| Formula | Case | Method | Remark | Base-10 logarithm of the per-bond Eyring rate in s⁻¹ at 80 °C and a pre-associated etchant concentration of 1 mol L⁻¹ |
|---|---|---|---|---|
| cleavage of the Ti–O bond by HBr in water for the Ti(OH)3-OTi(OH)3 cluster model of TiO2 | microsolvated by 3 additional H2O, c(preassociated etchant) = 1 mol/L, entering ligand first adds to the metal center | r2SCAN-D4/SMD//B3LYP-D4 | this method missed its lab check; the change with temperature is unreliable; rough, as its top isn't a saddle; the metal has fewer neighbors than in many solids, so may react far more easily than its film; the metal may hold too few waters; ωB97M-V's barriers on metals are below measured ones; forms with a further bridge, which can be much lower, were left out | 4.6 |